DFT results

formula; symmetry; theory; result
La3Pd8Sb4; No. 225; DFT-r2SCAN; "mass density 9.43 g/cm^3; E_compound − E_competing phases 54 meV per atom; energy of cohesion 4.53 eV atom⁻¹; density of states at the Fermi level 0.66 per eV per atom"
HfSnO3; No. 148; DFT-r2SCAN; "mass density 6.36 g/cm^3; E_compound − E_competing phases 119 meV per atom; energy of cohesion 6.35 eV atom⁻¹"
Ta2VN3; No. 189; DFT-r2SCAN; "mass density 11.63 g/cm^3; E_compound − E_competing phases 46 meV per atom; energy of cohesion 7.14 eV atom⁻¹; density of states at the Fermi level 0.18 per eV per atom"
ZnGa2P2S; No. 36; DFT-r2SCAN; "mass density 4.11 g/cm^3; E_compound − E_competing phases 48 meV per atom; energy of cohesion 3.44 eV atom⁻¹"
HfSiAs; No. 129; DFT-r2SCAN; "mass density 8.82 g/cm^3; E_compound − E_competing phases 21 meV per atom; energy of cohesion 5.38 eV atom⁻¹; density of states at the Fermi level 0.30 per eV per atom"
Cu3Ga3Al4; No. 229; DFT-r2SCAN; "mass density 5.38 g/cm^3; E_compound − E_competing phases 141 meV per atom; energy of cohesion 3.48 eV atom⁻¹; density of states at the Fermi level 0.29 per eV per atom"
Tl4PbBi3; Im-3m; DFT-r2SCAN; "mass density 11.10 g/cm^3; E_compound − E_competing phases 131 meV per atom; energy of cohesion 2.15 eV atom⁻¹; density of states at the Fermi level 0.59 per eV per atom"
K5Ni6O12; P1; r2SCAN+U; "mass density 3.52 g/cm^3; E_compound − E_competing phases 68 meV per atom"